Q: What does r2SCAN+rVV10 on rescaled rev-vdW-DF2 geometries give for B in place of one Ni atom 3.8 Å below the Si-terminated NiSi2(111) surface (remark: the same calculation in rev-vdW-DF2 missed its lab check on pure metals)?
A: The ΔE for host + BH3(g) → host with B replacing one Ni + 3/2 H2(g) + Ni(s, ferromagnetic) is 2.57 eV.

Task: estimate the harmonic transition-state theory on rev-vdW-DF2 result for the surface reaction SiF2I2* → SiF2I* + I* on the Ni-terminated δ-Ni2Si(100) surface (axes b < a < c) (remark: this method missed its lab check on barriers; a bond is so stretched that an adsorbate may be little more than its pieces).
Answer: log10 of the reverse rate constant in s⁻¹ at 300 °C, per site at unit coverages -7.3

Task: estimate the r2SCAN result for an O atom (bonded to 1 In and 3 Zn at 1.94 to 2.14 Å) in a-In-Zn-O (cation ratio In:Zn = 1:5) (melt-quench model no. 2, without defects) (remark: such values missed their lab check; a learned potential made the glass).
Answer: ¹⁷O QCC (C_Q) 1.57 MHz and η_Q 0.27

Q: What does PBE0-D3(BJ) give for the gas-phase reaction Pt(CO)3(PMe3) → Pt(CO)2(PMe3) + CO (remark: not checked against measurements)?
A: The reaction enthalpy for bond cleavage at 298 K is 79.6 kJ mol⁻¹ and the ΔS(298 K, 1 bar) for the reaction is 167 J/(mol K).

Q: What does HSE06 ΔSCF on r2SCAN geometries give for an O atom (neighbours Ga at 1.86 Å (which has 4 O), In at 2.06 Å (6 O), In at 2.17 Å (6 O); 3.73 Å from the defect) at an O vacancy holding one H (charge -1; as H on metal; the missing O was bonded to 3 In and 1 Ga; nearest metals In at 1.6 Å, In at 1.7 Å, In at 2.5 Å, In at 3.3 Å and In at 3.4 Å) in amorphous indium gallium zinc oxide with an atomic ratio of In:Ga:Zn = 4:1:1 (remark: not checked against measurements; a learned potential made the glass; it may ionize in a larger cell; metals trap two of the electrons, and in HSE06 such forms are almost never as stable as charge +1; without the cell's charged background, about 0.2 eV higher per unit of positive charge)?
A: The oxygen 1s core-level binding energy minus its mean value in the film without defects is -0.43 eV.

Task: estimate the transition-state theory on rev-vdW-DF2//r2SCAN+rVV10 result for the reaction O-H* + Ru(tmm)(CO)3 → O-Ru(CO)3(tmm·H)* (Ru(tmm)(CO)3 = tricarbonyl(trimethylenemethane)ruthenium) at a full inhibitor layer of (dimethylamino)trimethylsilane (bound by SiMe3(NMe2) + H* → SiC3H9* + C2H7N; 2.5 per nm²) on model ruthenium native oxide, disordered RuO2 on Ru(0001), OH density 3.8 per nm² (1.57 nm² periodic slab, gas held at 10 Pa) (remark: not checked against measurements; a surface atom is drawn up, over an unknown barrier; from a constrained structure, not a true saddle; its electronic state is in doubt; one patch of a glass that a learned potential made; the true top may be higher; with estimated vibrations).
Answer: base-10 logarithm of the unimolecular rate constant from the adsorbed state in s⁻¹ at 250 °C -9.5

Q: What does rev-vdW-DF2 give for C atom detachment from a C6* chain to give CCCCC* + C* on Ru(10-15) (chain-C6: a chain of bare carbon atoms)?
A: The d(C–C) at the saddle point for the bond being cleaved is 2.08 Å, the ν_imag of the transition state (magnitude, slab frozen) is 481 cm-1, the net QTAIM charge on the adsorbate in the transition state is -2.13 e and the ZPVE correction to the forward barrier height is -0.07 eV.

Q: What does rev-vdW-DF2 give for a 5-atom Rh cluster on bare wurtzite ZnO(10-10) (lowest form found, unreacted with the surface) (remark: the same calculation in r2SCAN+rVV10 missed its lab check; rests on an intact structure that is metastable against reacting with the surface; the flat form isn't level)?
A: The energy required to break up into separate 3- and 2-atom clusters on the surface is 2.61 eV.